DFT results

Formula  Space group  Case  Theory  Workfunction [eV]
V-Co compound V₁₁Co  Immm  (001) face, film thickness 6.1 Å  HSE06  4.89